Calculated properties

Crystal & Symmetry & System & Theory & Remark & Result \\
\hline
Co(iPr-amd)2/purge/SiH$_{2}$Cl$_{2}$/purge thermal ALD process for CoSi$_{2}$ on CoSi$_{2}$(111) (Si termination) & - & doses: 10 Pa for 2 s then 100 Pa for 10 s, with 5 s purges, iPr-amd: N,N'-diisopropylacetamidinate & a mean-field microkinetic model on rev-vdW-DF2 (worse than guessing on published processes) & this model missed its lab check; growth from the precursor alone may be false; the precursor already loosens a ligand as it lands; the model has no sink for the precursor's carbon, so any that stays limits growth; some by-products' volatility is assumed; saturation is unsure, as dense layers rebuild the surface; unlimited, CVD-like growth from an endless supply of gas, with solid C favoured & net Co growth per cycle (400 °C) 2.9 atoms/nm²; net Si growth per cycle (400 °C) 5.5 atoms/nm² \\
C-type Sc$_{2}$O$_{3}$ & - & $\mathrm{Mg_{Sc}}$–$\mathrm{Zr_{Sc}}$, defect charge 0, sites: Sc (6 × O at 2.12 Å) and Sc (6 × O at 2.08–2.16 Å) & r2SCAN meta-GGA & such values missed their lab check & initial-state O 1s binding-energy shift from the perfect crystal (one atom 1.4 Å from the defect's centre, the lower in value of 2 sorts there) 0.01 eV; initial-state O 1s binding-energy shift from the perfect crystal (one atom 1.4 Å from the defect's centre, the higher in value of 2 sorts there) 0.12 eV; initial-state O 1s binding-energy shift from the perfect crystal (one atom 2.5 Å from the defect's centre) -0.33 eV; initial-state O 1s binding-energy shift from the perfect crystal (one atom 2.8 Å from the defect's centre, the 3rd highest in value of 3 sorts there) -0.34 eV; initial-state O 1s binding-energy shift from the perfect crystal (one atom 2.8 Å from the defect's centre, the 2nd highest in value of 3 sorts there) 0.28 eV; initial-state O 1s binding-energy shift from the perfect crystal (one atom 2.8 Å from the defect's centre, the highest in value of 3 sorts there) 0.34 eV \\
4H-SiC(000$\bar{1}$) slab whose top-layer C atoms are each capped with a single F & - & etch step (*Si)3CF + HF(g) → (*Si)2CHF + *SiF (HF breaking the C-Si back bond), periodic slab with a lateral area of 0.98 nm² & r²SCAN+rVV10 & on the hexagonally stacked one of this polytype's two terraces & highest occupied level of the slab (before the step, relative to vacuum) -7.76 eV; lowest unoccupied level of the slab (before the step, relative to vacuum) -5.63 eV \\
β-Ga$_{2}$O$_{3}$ & - & $\mathrm{Zr_{Ga}}$–$\mathrm{O_{i}}$, charge +1, on the Ga site with 6 O at 1.94 to 2.07 Å and the O site with 3 Ga at 1.84 to 1.94 Å, atom: Ga with 5 O at 1.82 to 2.05 Å, 2.1 Å from the defect & r²SCAN ΔSCF & such values missed their lab check, which had only other elements & core-level Ga 2p binding-energy shift (relative to the same site in the perfect crystal) 0.78 eV; core-level Ga 2p binding-energy shift (relative to the mean over Ga's sites in the perfect crystal) 0.83 eV; initial-state part of the Ga 2p shift (relative to the same site in the perfect crystal) 0.75 eV; final-state (screening) part of the Ga 2p shift (relative to the same site in the perfect crystal) 0.03 eV \\
second intermediate (Int2) in aqueous OH⁻ cleavage of the Si-Si bond in the SiF$_{3}$-SiH(SiH$_{3}$)$_{2}$ silicon cluster model & - & 3 further explicit waters, etchant at 1 mol/L, associative path; at this point: with the bond broken and a new group on the center & ωB97M-V/SMD//B3LYP-D4 & - & intrinsic atomic orbital charge on the central Si 2.12 e; intrinsic atomic orbital charge on the leaving Si -0.45 e; Si-O Wiberg bond order (new bond) 0.89 \\
cubic Y$_{2}$O$_{3}$ & - & $\mathrm{N_{O}}$–$\mathrm{Si_{Y}}$, charge +3, spin 1/2, on the Y site with 6 O at a mean 2.28 Å, about C1 symmetry, nucleus: Y with 6 O at 2.17 to 2.66 Å, 3.48 Å from the atom with the most spin & PBEsol on HSE06 geometries & the isotropic part lacks core polarization & isotropic ⁸⁹Y hyperfine coupling a -5.03 MHz; axial ⁸⁹Y hyperfine coupling b (A∥ = a + 2b) -1.04 MHz \\
Pt$_{2}$Si & I4/mmm & pure shear stress on the (011) plane in the [11$\bar{1}$] direction & RPBE & - & true shear stress (at 1.4% shear strain) 0.85 GPa; true shear stress (at 2.4% shear strain) 1.53 GPa; true shear stress (at 3% shear strain) 1.88 GPa; true shear stress (at 3.5% shear strain) 2.23 GPa; true shear stress (at 4.4% shear strain) 2.76 GPa; true shear stress (at 5.2% shear strain) 3.08 GPa \\
substrate-free ultrathin HfO$_{2}$ film (polar orthorhombic Pmn21 parent phase, (101) orientation, 6 cation layers) & - & Miller indices referred to the 3.4 × 5.1 × 3.8 Å cell, 2 H$_{2}$O per face per 26 Å² surface cell, face labels follow the polarization of the film as cut & r²SCAN+rVV10 & not checked against measurements; the film left that phase as it relaxed, and what it became depends on the search; sensitive to the arrangement of H & vacuum level at the polarization's positive face minus that at its negative face 0.10 eV \\
initially adsorbate-free Ru(10$\bar{1}$0) slab with O added at an areal density of 1.1 nm⁻² & - & recoil ejection of O from the surface, momentum imparted along the outward normal to the topmost atom, O, held to the surface by 3 O-Ru bonds, 0.92 nm² surface cell at 0 K & RPBE on r²SCAN geometries & the same calculation in r2SCAN missed its lab check on differences between elements' cohesive energies & frozen-atom removal energy (to take neutral O far away with every atom frozen) 5.33 eV \\
(0001) GaN capped with Al$_{2}$SiO$_{5}$ & - & Ga atom (bonded to 4 N at 1.86 to 1.98 Å; 1.9 Å from the defect's centre; 1.7 Å into the GaN from the interface at the N face (000-1) of GaN) at an N dangling bond (backed by three Ga) (charge -1; 1.1 Å into the GaN from the interface at the N face (000-1) of GaN) in a stack & HSE06 ΔSCF & atoms' shifts narrowly missed their lab check; one small model of the interface & core-level Ga 2p binding-energy shift (relative to the same atom without the defect) -1.01 eV \\
H/Si(100)-(2×1) with one H at each end of every dimer & - & reaction Si-H* + Ta(OEt)5 → Si-Ta(OEt)4* + EtOH (ligand exchange on a hydrogen-ended surface), periodic cell with a 1.18 nm² cross section & r²SCAN+rVV10 & crowded by its periodic images & change in the cell's outward dipole (at the transition state, from the surface before the step) 0.76 e Å; Hirshfeld charge of the reacting Si atom (at the transition state) -0.05 e; Hirshfeld charge of the reacting H atom (at the transition state) 0.02 e; Hirshfeld charge of the reacting Ta atom (at the transition state) 1.03 e; Hirshfeld charge of the reacting O atom (at the transition state) -0.21 e \\
corundum (Al$_{2}$O$_{3}$) & - & $\mathrm{Mo_{Al}}$, spin state with total moment 1 μB for defect charge -2 and 0 μB for defect charge -3 & HISS & such values missed their lab check & relaxation energy (charge -2, from the geometry of charge -3) 1.13 eV; Huang Rhys factor (charge -2, from the geometry of charge -3) 14; effective phonon energy (charge -2, along the -2/-3 configuration coordinate) 73 meV; relaxation energy (charge -3, from the geometry of charge -2) 1.10 eV; Huang Rhys factor (charge -3, from the geometry of charge -2) 14; effective phonon energy (charge -3, along the -2/-3 configuration coordinate) 71 meV \\